zero-bias junction of w-Al0.67Sc0.33N(0001) with Ti-terminated TiN(111) on both sides, 8 cation planes thick, ordered alloy with zigzag chains of the rarer cation, rock-salt TiN strained to fit the film, single domain, with In in place of all the outermost cations at its top interface, polarized toward the top interface, at the interface that the polarization points toward by r2SCAN+rVV10 (remark: not checked against measurements; the electrode is strained by up to 5.6%; an interface reacted; the film reconstructed here) → area-normalised count of contacts from film nitrogen to electrode titanium 32.6 per nm², shortest N(film)–Ti(electrode) distance 1.95 Å, avg. contact length, film N to electrode Ti 1.98 Å, area-normalised count of contacts from film indium to electrode titanium 25.3 per nm², shortest In(film)–Ti(electrode) distance 2.87 Å, avg. contact length, film In to electrode Ti 3.19 Å